DFT results

Calculations on hexagonal W4Si8N16F [P63/mmc] with r2SCAN meta-GGA yield a net spin moment of 0.00 Bohr magnetons per atom.
With r2SCAN meta-GGA, we obtain for cubic Rb2Bi2Si3O12 [P213] a net spin moment of 0.00 Bohr magnetons per atom.
With r2SCAN meta-GGA, we obtain for tetragonal NaLiCaI4 [P4122] a net spin moment of 0.00 Bohr magnetons per atom.
With B3LYP, we obtain for monoclinic Pt7RhO15F [Pm] a net spin moment of 0.00 Bohr magnetons per atom.
Calculations on triclinic V12O19 [P-1] with r2SCAN meta-GGA (remark: the magnetic order is undecided) yield a net spin moment of 0.00 Bohr magnetons per atom.
With r2SCAN meta-GGA, we obtain for tetragonal Zr2SiAsSe2 [P-4m2] a net spin moment of 0.00 Bohr magnetons per atom.
With r2SCAN+rVV10, we obtain for orthorhombic Bi2MgTe4 [Cmc21] a net spin moment of 0.00 Bohr magnetons per atom.
With r2SCAN meta-GGA, we obtain for orthorhombic CdBeS2 [Pna21] a net spin moment of 0.00 Bohr magnetons per atom.
With r2SCAN meta-GGA, we obtain for AlBF6 [Fm-3m] a net spin moment of 0.00 Bohr magnetons per atom.
With r2SCAN meta-GGA, we obtain for monoclinic LiSr3GaAs2S2 [P2/m] a net spin moment of 0.00 Bohr magnetons per atom.
With r2SCAN meta-GGA, we obtain for rhombohedral La3Ni4O12 [R-3c] a net spin moment of 0.05 Bohr magnetons per atom.
With r2SCAN+rVV10, we obtain for orthorhombic Ca9Bi2Te6 [Cmc21] a net spin moment of 0.00 Bohr magnetons per atom.
Calculations on tetragonal TmFe2Si2 [I4/mmm] with r2SCAN meta-GGA (remark: 4f moments left out) yield a net spin moment of 0.99 Bohr magnetons per atom.
Calculations on trigonal Pr12In5As9 [P31m] with r2SCAN+rVV10 (remark: 4f moments left out) yield a net spin moment of 0.00 Bohr magnetons per atom.
With r2SCAN+D4, we obtain for orthorhombic TaMoTe4 [Pmn21] a net spin moment of 0.00 Bohr magnetons per atom.
With r2SCAN meta-GGA, we obtain for monoclinic beryllium sulphide [P21] a net spin moment of 0.00 Bohr magnetons per atom.
With r2SCAN+rVV10, we obtain for CuNi2ScTe8 [P-3m1] a net spin moment of 0.00 Bohr magnetons per atom.
With HSE06 hybrid DFT, we obtain for LiAlO2 [P41212] a net spin moment of 0.00 Bohr magnetons per atom.
Calculations on monoclinic lithium metazirconate [C2/m] with r2SCAN meta-GGA yield a net spin moment of 0.00 Bohr magnetons per atom.
Calculations on tetragonal MgHfN2 [I41/amd] with r2SCANh yield a net spin moment of 0.00 Bohr magnetons per atom.
Calculations on orthorhombic YZn [Cmcm] with r2SCAN meta-GGA (remark: the magnetic order is undecided) yield a net spin moment of 0.18 Bohr magnetons per atom.
With r2SCAN meta-GGA, we obtain for KTa4C3N2 [R-3m] a net spin moment of 0.00 Bohr magnetons per atom.
With r2SCAN meta-GGA, we obtain for monoclinic Ta3Ru8Sn5 [C2/m] (remark: the magnetic order is undecided) a net spin moment of 0.00 Bohr magnetons per atom.
With r2SCAN+rVV10, we obtain for CdSe2O5 [C2/c] a net spin moment of 0.00 Bohr magnetons per atom.